DFT results

MoWTe4, atomically thin sheet, both in-plane lattice constants changed by +2.4% / DFT-PBEsol (remark: without LO-TO splitting) / highest optical phonon frequency at Γ: 282 cm⁻¹
AsSbSe3 (#160) / PBE+D3(BJ) (remark: without LO-TO splitting) / highest optical phonon frequency at Γ: 226 cm⁻¹